First-principles data

Crystal  Symmetry  Theory  E_form [eV per atom]
Br₆CdLi₂Pb  R3, rhombohedral  PET-OMat-S (machine-learned potential)  -1.26
AlBaGaSe₄  P4/nbm, tetragonal  PET-OMat-S (machine-learned potential)  -1.20